Calculated properties

Hf2Zr2O (P4/mmm, No. 123)
functional: r2SCAN meta-GGA
mean interband ε″ (800–2500 nm): 30

Sr2AuGeSi2 (Fmmm)
functional: r2SCAN meta-GGA
mean interband ε″ (800–2500 nm): 15

Zr3Pt4 (R-3, No. 148)
functional: r2SCAN meta-GGA
mean interband ε″ (800–2500 nm): 43

HfPt5Si (P4/mmm, No. 123)
functional: r2SCAN meta-GGA
mean interband ε″ (800–2500 nm): 15

CuAg2Zn (P4mm, No. 99)
functional: r2SCAN meta-GGA
mean interband ε″ (800–2500 nm): 19

Nb3AlC (Cmcm, No. 63)
functional: r2SCAN meta-GGA
mean interband ε″ (800–2500 nm): 34

CaRh2Ga2 (P4/mbm, No. 127)
functional: r2SCAN meta-GGA
mean interband ε″ (800–2500 nm): 20

Ru2HfSb (P4/mmm, No. 123)
functional: r2SCAN meta-GGA
mean interband ε″ (800–2500 nm): 18

SrAgGaSn2 (I-4m2, No. 119)
functional: r2SCAN meta-GGA
mean interband ε″ (800–2500 nm): 30

Hf4AsTe5 (C2/m, No. 12)
functional: r2SCAN+rVV10
mean interband ε″ (800–2500 nm): 12

Rh4SnAs3 (Pm, No. 6)
functional: r2SCAN meta-GGA
mean interband ε″ (800–2500 nm): 23

Sr2RhPdSn4 (Amm2, No. 38)
functional: r2SCAN meta-GGA
mean interband ε″ (800–2500 nm): 22

ordered Sc2AsTe0.5Se0.5 (P2/m, No. 10)
functional: r2SCAN meta-GGA
mean interband ε″ (800–2500 nm): 5.0

SrCu2Ge2 (I4/mmm, No. 139)
functional: r2SCAN meta-GGA
mean interband ε″ (800–2500 nm): 11

La3Ir2Si3 (Cmcm, No. 63)
functional: r2SCAN meta-GGA
mean interband ε″ (800–2500 nm): 34

V4Ru5Ge (P4/mmm, No. 123)
functional: r2SCAN meta-GGA
mean interband ε″ (800–2500 nm): 42

La3CrC3 (Cmcm)
functional: r2SCAN meta-GGA
mean interband ε″ (800–2500 nm): 13

Ta3AlB4 (Pmmm, No. 47)
functional: r2SCAN meta-GGA
mean interband ε″ (800–2500 nm): 29

Sc2NiCuC (P4/mmm, No. 123)
functional: r2SCAN meta-GGA
mean interband ε″ (800–2500 nm): 19

Hf2FeRh (P4/mmm, No. 123)
functional: r2SCAN meta-GGA
mean interband ε″ (800–2500 nm): 26

Ti2Cu4Zn3 (P-3m1, No. 164)
functional: r2SCAN meta-GGA
mean interband ε″ (800–2500 nm): 36

Hf2Pd2In (P4/mbm, No. 127)
functional: r2SCAN meta-GGA
mean interband ε″ (800–2500 nm): 31

Rh4Pt5Zn (P4/mmm, No. 123)
functional: r2SCAN meta-GGA
mean interband ε″ (800–2500 nm): 81

ordered RhIn0.5Ga0.5 (P4/mmm, No. 123)
functional: r2SCAN meta-GGA
mean interband ε″ (800–2500 nm): 19

YAlB4 (Pbam, No. 55)
functional: r2SCAN meta-GGA
mean interband ε″ (800–2500 nm): 32

La3IrPt2Ga3 (P-62m, No. 189)
functional: r2SCAN meta-GGA
mean interband ε″ (800–2500 nm): 38

Hf6BAs2 (P-62m, No. 189)
functional: r2SCAN meta-GGA
mean interband ε″ (800–2500 nm): 27

V4AuGaN2 (P-6m2)
functional: r2SCAN meta-GGA
mean interband ε″ (800–2500 nm): 46

Rh6Zn5Sn (Cmmm, No. 65)
functional: r2SCAN meta-GGA
mean interband ε″ (800–2500 nm): 15

GaHfTe (P4/nmm, No. 129)
functional: r2SCAN meta-GGA
mean interband ε″ (800–2500 nm): 18

Zr2RhAu6 (C2/m, No. 12)
functional: r2SCAN meta-GGA
mean interband ε″ (800–2500 nm): 31

TaCuGe2 (P4/nmm, No. 129)
functional: r2SCAN meta-GGA
mean interband ε″ (800–2500 nm): 30